Calculated properties

Calculations on La_{Hf} in Hf2TiGeO8 (No. 10) (1 out of 4) with r²SCAN (remark: doubtful) yield an energy of substitution of 3.46 eV.
Calculations on MoFe2Co2 (No. 2) with r²SCAN yield a mean atomic volume of 12.3 Å³ per atom.
Calculations on Ti_{Hf} in HfCr2Al5 (No. 12) (1 out of 4) with HSE06 (remark: doubtful: the cells may be in different spin or electronic states, so their differences needn't come from the stated change) yield an energy of substitution of -10.80 eV.
With r2SCAN+D3(BJ), we obtain for Ru_{Ga} (site 1 of 2) in In3Ga2Al3P8 (No. 8) (1 out of 4) (remark: doubtful) a M_tot per cell of 0.333 μB and a maximum atom-resolved spin moment of 0.150 μB.
With vdW-DF2, we obtain for Ti3PdNi2 (No. 123) an electronic DOS in a window of about ±0.2 eV centered on the Fermi energy of 1.421 states/eV per atom.
Calculations on neutral As_{i} in YPtAs (No. 194) (36-atom simulation cell) with PBEsol yield an electronic DOS in a window of about ±0.4 eV centered on the Fermi energy of 0.320 states/eV per atom.
Calculations on the (100) surface of Ta4Mo3 (C2/m) (5.1 Å film) with optB86b-vdW yield an electronic DOS in a window of about ±0.2 eV centered on the Fermi energy of 1.105 states/eV per atom.
With BEEF-vdW, we obtain for Ni substituting for Ag in LaYAgZn (F-43m) (1 in 8) (remark: doubtful: it includes the strain energy of another functional's geometry) an energy of substitution of -0.14 eV.
With PBEsol, we obtain for a (1 0 0)-oriented surface of YbCuAs2 (No. 129) (slab thickness = 9.7 Å) a surface energy per unit area of 1.21 J m-2.
Calculations on Ta substituting for V (next to 4 Co, 6 Ga and 4 V) in V3Co2Ga2 (R-3m) (1 in 12) with r²SCAN (remark: doubtful) yield an electronic DOS in a window of about ±0.4 eV centered on the Fermi energy of 0.612 states/eV per atom, a spin polarization near E_F of 20.61 %, a M_tot per cell of 10.51 μB and a maximum atom-resolved spin moment of 1.246 μB.
Calculations on Fe_{Co} in CoTe (No. 129) (1 out of 16) with PET-OMat-S (machine-learned potential) (remark: doubtful: it includes the strain energy of another functional's geometry) yield an energy of substitution of 0.91 eV.
With r²SCAN, we obtain for a (11-20)-oriented surface of Cr2WMoN4 (No. 187) (slab thickness = 5.6 Å) (remark: doubtful) an electronic DOS in a window of about ±0.2 eV centered on the Fermi energy of 0.399 states/eV per atom, a spin polarization near E_F of 48.32 % and a maximum atom-resolved spin moment of 2.800 μB.
With PBEsol, we obtain for Fe2Si (No. 164) an electronic DOS in a window of about ±0.4 eV centered on the Fermi energy of 0.686 states/eV per atom, a spin polarization near E_F of 21.63 % and a maximum atom-resolved spin moment of 2.519 μB.
Calculations on Na_{Lu} in zircon-type LuVO4 (No. 141) (1 out of 6) with r2SCAN+D3(BJ)-ATM yield a M_tot per cell of 2 μB and a maximum atom-resolved spin moment of 0.193 μB.
Calculations on a (1 1 0)-oriented surface of Sr2V2O7 (No. 12) (slab thickness = 17.6 Å) with mBEEF yield an IP of 6.66 eV.
Calculations on a (0 0 1)-oriented surface of HfTa5W6 (No. 71) (slab thickness = 6.8 Å) with r²SCAN yield a vacuum work function of 4.91 eV.